First-principles data

* orthorhombic Ca$_{2}$IrRhZn$_{4}$ (space group No. 38): PET-OMat-S (machine-learned potential) (remark: doubtful: the cell and its end members may not have kept one structure) energy relative to the composition-weighted average of CaRhZn$_{2}$ and CaIrZn$_{2}$ in their Cmcm forms -1.105 meV/atom